Computed values

## regular Si-N bond near the interface of nitrided SiO2 on Si(001), 1.5 Å into the amorphous SiO2 from interface 1, total charge 0, reaction: Si-N + H2 → Si-H + H-N
r²SCAN+rVV10 results
remark: one path at one site in one model; may include a change elsewhere in the stack; not checked against measurements
apparent reaction barrier measured from the isolated neutral site and gaseous H2: 2.22 eV
energy of the reaction-path end point relative to the neutral site and H2 at infinite separation: 0.46 eV

## normal As-As bond close to the interface between Al2O3 and the As-terminated In0.5Ga0.5As(001) surface, 1.2 Å into the In0.5Ga0.5As from interface 2, the lower As-terminated (001) face of In0.5Ga0.5As against Al2O3, total charge 0, reaction: As-As + H2 → As-H + H-As
HISS results
remark: one path at one site in one model; a higher saddle may be missing; more than one step, with one saddle converged; not checked against measurements
apparent reaction barrier measured from the isolated neutral site and gaseous H2: 0.87 eV

## near-interface oxygen vacancy in a-HfO2/a-InGaZn4O7, 2.7 Å into the amorphous InGaZn4O7 from interface 1, total charge 0, reaction: the O vacancy + H2 → 2 H on its cations
HISS results
remark: one path at one site in one model; may include a change elsewhere in the stack; not checked against measurements
apparent reaction barrier measured from the isolated neutral site and gaseous H2: 2.12 eV
energy of the reaction-path end point relative to the neutral site and H2 at infinite separation: 0.37 eV

## near-interface oxygen vacancy in a-Al2O3/a-InGaZn4O7, 1.4 Å into the amorphous InGaZn4O7 from interface 2, total charge 0, reaction: the O vacancy + H2 → 2 H on its cations
r2SCAN results
remark: one path at one site in one model; not checked against measurements
apparent reaction barrier measured from the isolated neutral site and gaseous H2: 1.42 eV
energy of the reaction-path end point relative to the neutral site and H2 at infinite separation: 0.20 eV

## regular In-O bond near the a-Al2O3/a-In3GaZn2O8 interface, 1.7 Å into the amorphous In3GaZn2O8 from interface 1, total charge 0, reaction: In-O + H2 → In-H + H-O
RPBE results
remark: one path at one site in one model; may include a change elsewhere in the stack; no saddle lies above both ends; not checked against measurements
apparent reaction barrier measured from the isolated neutral site and gaseous H2: 1.82 eV

## O vacancy near the HfO2/SiO2/Si0.75Ge0.25(001) interface (Si0.75Ge0.25 strained to Si), 0.7 Å into the amorphous SiO2 from interface 1, the upper (001) face of Si0.75Ge0.25 against SiO2, total charge 0, reaction: Si-Si + H2 → Si-H + H-Si
RPBE results
remark: one path at one site in one model; not checked against measurements
apparent reaction barrier measured from the isolated neutral site and gaseous H2: 1.86 eV
energy of the reaction-path end point relative to the neutral site and H2 at infinite separation: -0.37 eV

## a regular Si-O bond near the interface of SiO2 on Si0.75Ge0.25(001) strained to Si, 0.6 Å into the Si0.75Ge0.25 from interface 1, total charge 0, reaction: Si-O + H2 → Si-H + H-O
HISS results
remark: one path at one site in one model; not checked against measurements
apparent reaction barrier measured from the isolated neutral site and gaseous H2: 2.71 eV
energy of the reaction-path end point relative to the neutral site and H2 at infinite separation: 1.91 eV

## an O vacancy near the interface of amorphous Al2O3 on bixbyite In2O3(001), 7.3 Å into the bixbyite In2O3 from interface 1, total charge 0, reaction: the O vacancy + H2 → 2 H on its cations
r2SCAN results
remark: one path at one site in one model; an end point may not be fully relaxed; may include a change elsewhere in the stack; not checked against measurements
apparent reaction barrier measured from the isolated neutral site and gaseous H2: 1.79 eV
energy of the reaction-path end point relative to the neutral site and H2 at infinite separation: 0.43 eV

## regular Ga-O bond near the interface of amorphous Al2O3 on β-Ga2O3(-201), 1.8 Å into the β-Ga2O3 from interface 1, total charge 0, reaction: Ga-O + H2 → Ga-H + H-O
HISS results
remark: one path at one site in one model; not checked against measurements
apparent reaction barrier measured from the isolated neutral site and gaseous H2: 3.35 eV

## regular Si–O bond near the a-SiO2/a-InGaZnO4 interface (model 2), 0.8 Å into the amorphous SiO2 from interface 2, total charge 0, reaction: Si-O + H2 → Si-H + H-O
RPBE results
remark: one path at one site in one model; more than one step, with one saddle converged; no saddle lies above both ends; not checked against measurements
apparent reaction barrier measured from the isolated neutral site and gaseous H2: 1.57 eV

## regular Ga-O bond near the a-Al2O3/a-InGaZnO4 interface, 2.3 Å into the amorphous InGaZnO4 from interface 1, total charge 0, reaction: among the atoms of Ga-O + H2, a step that breaks Ga-O, In-O, In-O, In-O, Zn-O, Zn-O, Zn-O, O-Al and H-H and forms In-O, In-O, Zn-O, Zn-H, Zn-O, O-H and O-Al
r²SCAN+rVV10 results
remark: one path at one site in one model; a more direct path may be much lower; may include a change elsewhere in the stack; not checked against measurements
apparent reaction barrier measured from the isolated neutral site and gaseous H2: 1.37 eV

## regular Si-O bond near the interface of SiO2 on the polar faces of 4H-SiC, 0.1 Å into the amorphous SiO2 from interface 1, the Si face, (0001), of 4H-SiC against SiO2, total charge 0, reaction: Si-O + H2 → Si-H + H-O
HSE06 results
remark: one path at one site in one model; not checked against measurements
apparent reaction barrier measured from the isolated neutral site and gaseous H2: 2.53 eV
energy of the reaction-path end point relative to the neutral site and H2 at infinite separation: 1.75 eV

## an O vacancy near the interface of amorphous Al2O3 on amorphous InGa3Zn2O8, 5.1 Å into the amorphous Al2O3 from interface 2, total charge 0, reaction: the O vacancy + H2 → 2 H on its cations
r2SCAN results
remark: one path at one site in one model; not checked against measurements
apparent reaction barrier measured from the isolated neutral site and gaseous H2: 1.37 eV
energy of the reaction-path end point relative to the neutral site and H2 at infinite separation: -0.34 eV

## O vacancy near the interface of m-HfO2(001) on a-SiO2, 2.5 Å into the monoclinic HfO2 from interface 1, total charge 0, reaction: among the atoms of the O vacancy + H2, a step that breaks Hf-H and forms Hf-H and Hf-H
HSE06 results
remark: one path at one site in one model; a more direct path may be much lower; a doubtful saddle; no saddle lies above both ends; not checked against measurements
apparent reaction barrier measured from the isolated neutral site and gaseous H2: 0.29 eV

## O vacancy near the interface of orthorhombic Hf0.5Zr0.5O2(100) on amorphous SiO2, 0.3 Å into the orthorhombic Hf0.5Zr0.5O2 from interface 1, total charge 0, reaction: the O vacancy + H2 → 2 H on its cations
RPBE results
remark: one path at one site in one model; the bonds that change differ from those named; not checked against measurements
apparent reaction barrier measured from the isolated neutral site and gaseous H2: 1.94 eV
energy of the reaction-path end point relative to the neutral site and H2 at infinite separation: 0.28 eV

## near-interface oxygen vacancy in a-HfO2/a-InGaZnO4, 6.7 Å into the amorphous InGaZnO4 from interface 2, total charge 0, reaction: the O vacancy + H2 → 2 H on its cations
HSE06 results
remark: one path at one site in one model; may include a change elsewhere in the stack; not checked against measurements
apparent reaction barrier measured from the isolated neutral site and gaseous H2: 1.57 eV

## regular Hf-O bond near the a-HfO2/a-In3GaZn2O8 interface, 1.7 Å into the amorphous HfO2 from interface 1, total charge 0, reaction: among the atoms of Hf-O + H2, a step that breaks Zn-O and H-H and forms In-H, Zn-O and O-H
RPBE results
remark: one path at one site in one model; a more direct path may be much lower; not checked against measurements
apparent reaction barrier measured from the isolated neutral site and gaseous H2: 1.11 eV